First-principles data

According to HSE06, a magnesium atom occupying an aluminum lattice site in triclinic Ba8Al10O41B12 (P-1, No. 2) (site 2i at 0.4 0.37 0.19) (remark: further charges may be stable) has a (-/0) CTL above the VBM of 1.06 eV and a (-/0) CTL below the CBM of 5.19 eV.
At the HSE06 level, a carbon atom occupying an oxygen lattice site in baddeleyite TiO2 (site 4e at 0.05 0.74 0.54) shows a (3+/4+) CTL above the VBM of 2.57 eV, a (3+/4+) CTL below the CBM of 1.27 eV, a (2-/0) CTL above the VBM of 2.64 eV and a (2-/0) CTL below the CBM of 1.20 eV.
At the DD-RSH-CAM level, an antimony antisite on the scandium site in orthorhombic ScCuSb2S5 (Cmc21, No. 36) (remark: further charges may be stable) shows a (0/2+) CTL above the VBM of 0.45 eV and a (0/2+) CTL below the CBM of 1.23 eV.
At the HSE06 level, a vacancy on the antimony sublattice in orthorhombic In2AgSbTe2 (Cmc21, No. 36) shows a (-/0) CTL above the VBM of 0.07 eV and a (-/0) CTL below the CBM of 0.40 eV.